Simulation summary

According to PBEsol on rescaled r2SCAN geometries, S_i diffusion in MoN (Pnma) (at rest S takes a site of N and pushes that atom out) (remark: not checked against measurements; the small cell strains the interstitial, raising its energy; the barrier along one axis is at rougher settings; a lower path may have been missed) has a migration barrier for diffusion along [010] (without zero-point energy) of 4.60 eV and a migration barrier for diffusion along [010] (with zero-point energy from r2SCAN) of 4.58 eV.